Simulation summary

When one Ar atom in a-SnO2 (at one cell's bottleneck, in a ring of 5 Sn and 5 O atoms, centred 1.1 Å from the nearest atom of the undisturbed glass, closest contact Ar to O 2.54 Å, at the transition state) is calculated with r2SCAN+rVV10 (remark: a learned potential made the glass; bonds of the glass change; a lower path may be missing), the rigid-host harmonic ω_max of the guest is 290 1/cm and the harmonic vibrational frequency of the guest's 2nd highest mode with the glass atoms frozen is 190 1/cm.